Computed values

tetragonal Hf$_{3}$GeO$_{8}$ (space group I$\bar{4}$2m, tetragonal)
functional: r2SCAN meta-GGA
m$_{e}$* in the ab plane: 1.2 mₑ
c-axis electron effective mass: 2.6 mₑ

cubic Ca$_{3}$Rh$_{4}$Sn$_{4}$ (space group I$\bar{4}$3m, cubic)
functional: r2SCAN meta-GGA
reflectivity for light of wavelength 450 nm: 44 %
reflectivity for light of wavelength 550 nm: 46 %
reflectivity for light of wavelength 633 nm: 47 %
reflectivity for light of wavelength 650 nm: 48 %

triclinic C$_{16}$H$_{26}$B$_{2}$N$_{2}$O$_{8}$ (space group P1, triclinic)
functional: r2SCAN meta-GGA
bandgap (r2SCAN, SOC not included): 4.39 eV

orthorhombic Sc$_{2}$Rh$_{5}$B$_{4}$ (space group Fmmm, orthorhombic)
functional: r2SCAN meta-GGA
heat of formation: -0.7 eV per atom

Li2CaGeCl6 (space group C2/c)
functional: r2SCAN+rVV10 shifted to the HSE06 gap
direct absorption onset at α = 1 μm⁻¹: 5.19 eV
calculated absorption onset relative to the band gap: 0.01 eV
direct absorption onset at α = 10 μm⁻¹: 5.29 eV
direct contribution to the absorption coefficient at 589 nm: 0.00 per μm
photovoltaic efficiency limit of a 0.5 μm film from direct optical transitions: 0.0 %

cubic Ti$_{6}$Ni$_{7}$Ga$_{16}$ (space group Fm$\bar{3}$m, cubic)
functional: r2SCAN meta-GGA
compression modulus: 137 GPa

monoclinic C$_{14}$H$_{12}$N$_{6}$O$_{6}$Zn (space group P2$_{1}$/c, monoclinic)
functional: r2SCAN+rVV10
electron band mass: 4.10 mₑ

cubic Fr$_{2}$NaLuCl$_{6}$ (space group Fm$\bar{3}$m, cubic)
functional: r2SCAN+rVV10 shifted to the HSE06 gap
long-wavelength refractive index: 1.72
electronic part of the relative permittivity (ε$_{el}$): 2.96
refractive index at 589 nm: 1.74
ν$_{d}$: 46
direct absorption onset at α = 1 μm⁻¹: 6.81 eV
calculated absorption onset relative to the band gap: 0.08 eV